When Sc2TiGeO7 [Cm] is calculated with LDA (remark: doubtful: the cell and its end members may not have kept one structure), the enthalpy of mixing ΔH_mix from the C2/m end members Sc2Ge2O7 and Sc2Ti2O7 is -6.491 meV atom⁻¹.